Computed values

Task: estimate the SG4 result for a Zn_Cd center in a sheet of cadmium dibromide (CdBr₂) (1 in every 12 substituted).
Answer: valence band maximum below the vacuum level 7.03 eV